First-principles data

At the PBEsol on HSE06 geometries level, Hf-site Cd (CdHf) in monoclinic hafnia (charge -1, spin 1/2, about C1 symmetry, nucleus: O with 2 Hf at 1.98 to 2.04 Å and 1 Cd at 2.15 Å, 2.76 Å from the atom with the most spin) (remark: this charge is never the stable one) shows a ¹⁷O Fermi contact term of -11.0 MHz, an electron–nuclear dipolar coupling constant T for ¹⁷O (A∥ = A_iso + 2T) of -9.83 MHz, a C_Q(¹⁷O) of -1.93 MHz and a Voronoi atomic spin population ρ of 0.061 electrons.

According to HSE06, the Cl-Zr pair (ClO–ZrAl) in α-aluminum oxide (space group No. 167) (charge +1, spin 1/2, about C1 symmetry, nucleus: O with 3 Al at 1.80 to 1.96 Å and 1 Zr at 2.02 Å, 2.02 Å from the atom with the most spin) has a ¹⁷O Fermi contact term of 0.31 MHz, an electron–nuclear dipolar coupling constant T for ¹⁷O (A∥ = A_iso + 2T) of -6.13 MHz, a C_Q(¹⁷O) of 2.25 MHz, an EFG asymmetry parameter η of 0.39, a Voronoi atomic spin population ρ of 0.060 electrons and an integrated p spin density inside the atomic PAW sphere of 0.016 electrons.